GaS/BiITe heterobilayer
functional: HSE06 with r2SCAN's spin-orbit shift
computed band gap E$_{g}$ of BiITe: 1.17 eV
computed band gap E$_{g}$ of GaS: 3.30 eV

GeO$_{2}$(10$\bar{1}$0) (P3$_{1}$21) with a PrB$_{6}$(111) (Pm$\bar{3}$m) overlayer
functional: r2SCAN+rVV10
minimum atom–atom distance between film and substrate: 1.51 angstrom
interface dipole potential step ΔV: -1.25 eV

SnSe/HfS$_{3}$ heterobilayer
functional: r2SCAN+rVV10
remark: unreliable, as it has next to no gap
interfacial binding energy (E$_{b}$): 17.6 meV/Å²
interface spacing: 3.41 angstrom
potential step due to the interface dipole: 0.00478 eV

ScN(100) (Fm$\bar{3}$m) with a RbF(100) (Fm$\bar{3}$m) overlayer
functional: r2SCAN+rVV10
separation work: 0.329 J/m^2
minimum atom–atom distance between film and substrate: 2.26 angstrom
interface dipole potential step ΔV: -2.45 eV

HfSe$_{3}$/MoS$_{2}$ heterobilayer
functional: HSE06 with r2SCAN's spin-orbit shift
computed band gap E$_{g}$ of MoS$_{2}$: 2.07 eV
computed band gap E$_{g}$ of HfSe$_{3}$: 1.05 eV

CdS(110) (F$\bar{4}$3m) covered by PtP$_{2}$(110) (Pa$\bar{3}$), lattice match 2
functional: r2SCAN+rVV10 with HSE06 band edges
valence band offset E$_{v}$(PtP$_{2}$) − E$_{v}$(CdS): 0.977 eV
conduction band offset E$_{c}$(PtP$_{2}$) − E$_{c}$(CdS): 0.624 eV

trigonal MnCo$_{3}$Ge$_{2}$ [P$\bar{3}$m1]
functional: r²SCAN
net spin moment: 1.03 μB per atom

Ni$_{3}$Si(100) (Pm$\bar{3}$m)/Bi$_{2}$O$_{3}$(10$\bar{1}$) (P2$_{1}$/c)
functional: r2SCAN+rVV10 with HSE06 band edges
remark: this method failed a lab check: a barrier's change between two metals on one substrate
Schottky barrier Φ$_{n}$: 0.970 eV
Schottky barrier Φ$_{p}$: 2.09 eV